With GFN1-xTB (tight binding), we obtain for ZrMoS$_4$ (P$\bar{6}$m2) (+1.6% strain along the [0001] axis, no transverse cell relaxation) (remark: doubtful: it relaxed to a cell whose proportions differ from the given one's by over 8%) a calculated band-gap energy of 0.47 eV.
Calculations on Li$_2$TaNbO$_6$ (C2) with HSE06@PBE yield a calculated band-gap energy of 5.78 eV.